DFT results

We ran DFT (PBEsol) on S substituting for C (6-fold site) in Nb2VCN2 in P3m1 (1 in 8) and found that its electronic density of states near the Fermi level (within about 0.4 eV) is 0.429 states/eV per atom.
When Co4Fe4SiGe3 in Pm, monoclinic is calculated with PET-OMat-S (machine-learned potential), the aggregate shear-wave velocity V_S is 2.646 km s⁻¹ and the Debye temperature from elastic constants is 389.9 K.
When the (1 0 0) surface plane of Rh8W in I4/mmm, tetragonal (thickness t = 8.1 Å) is calculated with HSE06 hybrid DFT, the electron work function is 4.22 eV.
When ordered W0.75Mo0.25N in Pmn2_1, orthorhombic is calculated with DFT (PBEsol), the min. optical phonon freq. at Γ (imag. as negative) is 58.41 cm-1.
When ordered Zr0.25Ti0.75Se2 in P-3m1, trigonal is calculated with r2SCAN+D3(BJ), the calculated bandgap energy is 0.00 eV.
We ran vdW-DF3-opt2 on RbH2OF in Pnma, orthorhombic and found that its calculated direct band gap is 5.268 eV.
We ran DFT (PBEsol) on the neutral indium vacancy (V_In) (site 2 of 3) in GaIn6P7 in P1, triclinic (simulation box of 28 atoms) (remark: doubtful) and found that its total magnetic moment per cell is 0.178 Bohr magnetons and its maximum local spin moment is 0.067 Bohr magnetons.
When Ca4BaTeSe4 in C2/m, monoclinic is calculated with HSE06 hybrid DFT, the ΔE_f is -2.12 eV/atom.
We ran DFT (PBEsol) on the (0 1 0) surface plane of Hf4CN in Cmmm, orthorhombic (thickness t = 7.5 Å) and found that its electron work function is 3.51 eV.
We ran PET-OMat-S (machine-learned potential) on the (10-10) surface plane of HfLaAs2 in R-3m, rhombohedral (thickness t = 9.2 Å) and found that its γ_surf is 1.27 J/m².
We ran PET-OMat-S (machine-learned potential) on MnY2Se3S in R-3m, rhombohedral and found that its mean atomic volume is 26.9 A^3/atom.
When a neutral Rb interstitial in CsRbLi4Sb2 in Pmm2 (32-atom cell) is calculated with TASK, the calculated ε(lowest unoccupied) − ε(highest occupied) is 0.000 eV.